crystal & symmetry & theory & result \\
\hline
orthorhombic O3SnSr & Pnma & the study of doping limits (r²SCAN, against HSE06's band edges) & CBM energy minus n-type Fermi-level pinning energy -0.93 eV; p-type pinning energy relative to the VBM 0.93 eV \\
tetragonal In2Te8Zn5 & I-4m2 & the study of doping limits (r²SCAN, against HSE06's band edges) & CBM energy minus n-type Fermi-level pinning energy 0.20 eV; p-type pinning energy relative to the VBM 0.47 eV \\
tetragonal Ag2GaInS4 & I-4 & the study of doping limits (r²SCAN, against HSE06's band edges) & CBM energy minus n-type Fermi-level pinning energy 0.184 eV \\
orthorhombic InTe3Y & Cmc21 & the study of doping limits (r²SCAN+rVV10, against HSE06's band edges) & CBM energy minus n-type Fermi-level pinning energy -0.05 eV; p-type pinning energy relative to the VBM 0.04 eV \\
tetragonal Cd2CuInS4 & I-4 & the study of doping limits (r²SCAN, against HSE06's band edges) & CBM energy minus n-type Fermi-level pinning energy -0.10 eV; p-type pinning energy relative to the VBM 0.51 eV \\
monoclinic BiS3Sb3Te3 & Cm & the study of doping limits (r²SCAN+rVV10, against HSE06's band edges) & CBM energy minus n-type Fermi-level pinning energy 0.192 eV; p-type pinning energy relative to the VBM -0.21 eV \\
rhombohedral As2STe2 & R-3m & the study of doping limits (r²SCAN+rVV10, against HSE06's band edges) & CBM energy minus n-type Fermi-level pinning energy 0.42 eV; p-type pinning energy relative to the VBM 0.17 eV \\
orthorhombic C2Li2 & Immm & the study of doping limits (r²SCAN, against HSE06's band edges) & CBM energy minus n-type Fermi-level pinning energy -0.79 eV; p-type pinning energy relative to the VBM 3.50 eV \\